rigid-ion Morse (force field) predicts that tetragonal ordered Zr0.5Ti0.5O2 (space group I41/a) has a volume of 11.0 Å³ per atom.
PBE predicts that a (100) slab of orthorhombic HgZn4Se4Te (space group Imm2) (film thickness 8.4 Å) has an ionization energy of 5.40 eV.
PBE0@PBE gives CuPt-type In0.5Al0.5P a calculated band gap of 2.70 eV. Measurements on In0.5Al0.5P (alloy, F-43m) find a smallest direct gap of 2.61 eV (film, 6e+17 carriers per cm³, p-type cladding layer in laser structure, photoreflectance).
r²SCAN predicts that orthorhombic Be2ZnF6 (space group C222) has an electron effective mass of 0.77 electron masses.